Computed values

tetragonal CoNi3Ge2 (space group No. 99) by r2SCAN -> density of states within about 0.2 eV of the Fermi level 0.626 states/eV per atom
V4Nb (space group R-3m) by LDA -> density of states within about 0.2 eV of the Fermi level 1.736 states/eV per atom
orthorhombic GaVO4 (gallium vanadate) (space group No. 63) by MS1 (remark: doubtful: it includes the strain energy of another functional's geometry) -> energy of formation -2.17 eV/atom
C14H12O8S4 (space group P-1), +1% uniaxial strain along [001] by rVV10 (remark: doubtful: the cell isn't fully relaxed) -> hole mass (harmonic mean over directions) 2.157 m_e, energy relative to the unstrained cell 0.116 meV/atom, uniaxial stress, positive in tension 0.193 GPa
trigonal Hg3Zn3Se4Te2 (space group No. 156), (0001)-plane biaxial strain: +1% by SOGGA -> energy relative to the unstrained cell 1.370 meV/atom, mean in-plane stress, positive in tension 0.869 GPa
tetragonal SrSnO3 (space group I4/mcm) by rMS-RPBEl -> median energy of the optical transitions 9.106 eV
monoclinic C7H4F2Se (space group No. 11) by HSE06+D3(BJ) (remark: doubtful) -> mean electron mass 1.70 m_e
monoclinic LaAuS2 (space group No. 7) by MS2 -> theoretical band gap 1.90 eV
monoclinic NaGaAs (space group No. 12) by PET-OMat-S (machine-learned potential) -> energy of formation -0.39 eV/atom
rhombohedral PtHgF6 (space group No. 148), +1.6% axial strain along [0001] at fixed cross-section by MS0 -> theoretical band gap 1.98 eV
tetragonal Sr3Ge2O7 (space group No. 139), +3% [110] uniaxial strain by PBEsol+D3 -> theoretical smallest direct gap 1.777 eV
zinc-blende cadmium selenide (space group No. 216) by r2SCAN -> density 5.496 g/cm³, mean distance to the nearest neighbour 2.658 Å, lattice constant a 6.138 Å, mean distance from the Se site to its 4 nearest neighbours 2.658 Å; vs observed: density = 5.66 g/cm³ (zinc blende), a = 6.05 Å (sphalerite, 298 K)